{"formula": "monoclinic MoBi6O9Cl6", "sg": "Pc", "xc": "r2SCAN+D4", "mass density [g/cm3]": 7.18, "ΔE vs. competing phases [meV per atom]": 31}
{"formula": "monoclinic Sc7Ge4", "sg": "C2/m", "xc": "r2SCAN", "mass density [g/cm3]": 4.46, "ΔE vs. competing phases [meV per atom]": 108, "cohesive energy [eV atom⁻¹]": 4.76, "N(EF) [per eV per atom]": 0.66}
{"formula": "Ir2SiO6", "sg": "Cmmm", "xc": "HSE06", "mass density [g/cm3]": 9.70, "ΔE vs. competing phases [meV per atom]": 191}
{"formula": "Ni3Ir2Zn4GeSb", "sg": "Cmmm", "xc": "r2SCAN", "mass density [g/cm3]": 10.55, "cohesive energy [eV atom⁻¹]": 3.86, "N(EF) [per eV per atom]": 0.328}
{"formula": "Zr4W3Mo3Re2", "sg": "C2/m", "xc": "r2SCAN", "mass density [g/cm3]": 12.03, "ΔE vs. competing phases [meV per atom]": 0, "cohesive energy [eV atom⁻¹]": 6.78, "N(EF) [per eV per atom]": 0.43}
{"formula": "cubic Mg23Tb6", "sg": "Fm-3m", "xc": "BEEF-vdW", "mass density [g/cm3]": 3.45, "N(EF) [per eV per atom]": 0.70}
{"formula": "orthorhombic Ni3Y5", "sg": "Cmcm", "xc": "r2SCAN", "mass density [g/cm3]": 5.47, "ΔE vs. competing phases [meV per atom]": 29, "cohesive energy [eV atom⁻¹]": 4.58, "N(EF) [per eV per atom]": 0.94}
{"formula": "orthorhombic Nb4Ta26CsS4", "sg": "Fmmm", "xc": "r2SCAN", "mass density [g/cm3]": 13.03, "ΔE vs. competing phases [meV per atom]": 64, "cohesive energy [eV atom⁻¹]": 7.25, "N(EF) [per eV per atom]": 0.92}
{"formula": "hexagonal AgScC2O6", "sg": "P63/m", "xc": "r2SCAN", "mass density [g/cm3]": 3.90, "ΔE vs. competing phases [meV per atom]": 8, "cohesive energy [eV atom⁻¹]": 5.80}
{"formula": "hexagonal WSi2N4", "sg": "P63/mmc", "xc": "r2SCAN", "mass density [g/cm3]": 6.72, "ΔE vs. competing phases [meV per atom]": -74, "cohesive energy [eV atom⁻¹]": 6.31}
{"formula": "rhombohedral SnNa8Ge7O12", "sg": "R3", "xc": "r2SCAN", "mass density [g/cm3]": 4.03, "ΔE vs. competing phases [meV per atom]": 124, "cohesive energy [eV atom⁻¹]": 4.16}
{"formula": "cubic Hf3SiO8", "sg": "P-43m", "xc": "r2SCAN+rVV10", "mass density [g/cm3]": 9.26, "ΔE vs. competing phases [meV per atom]": 59, "cohesive energy [eV atom⁻¹]": 7.60}